DFT results

r2SCAN+U predicts that TlFe3(SO4)2(OH)6 (space group #166) has a Tl RMS displacement per axis at 0 K of 0.040 Å, a Fe RMS displacement per axis at 0 K of 0.042 Å, a H RMS displacement per axis at 0 K of 0.137 Å, a S RMS displacement per axis at 0 K of 0.043 Å and an O RMS displacement per axis at 0 K of 0.062 Å.

DFT-r2SCAN gives D024 HfPt3 (space group #194) a Hf RMS displacement per axis at 0 K of 0.029 Å and a Pt RMS displacement per axis at 0 K of 0.028 Å.

r2SCAN+U predicts that Co3O4 (space group Fd-3m) has a Co RMS displacement per axis at 0 K of 0.034 Å and an O RMS displacement per axis at 0 K of 0.048 Å.

DFT-r2SCAN gives BaGdF5 (space group C2/c) a Ba RMS displacement per axis at 0 K of 0.038 Å, a Gd RMS displacement per axis at 0 K of 0.032 Å and a F RMS displacement per axis at 0 K of 0.065 Å.